First-principles data

| crystal | symmetry | theory | result |
|---|---|---|---|
| In7P5Sb2 | R3m | GFN1-xTB (tight binding) | volume per atom 28.5 Å³ per atom |
| Ag2TeI4 | I4/m | SOGGA11-X | computed Eg 4.05 eV |
| Hg5S2Se3 | Imm2 | PBEsol+D3 | volume per atom 26.7 Å³ per atom |
| Mg2Ge2P3Sb | C2 | HSE06 | computed Eg 1.64 eV |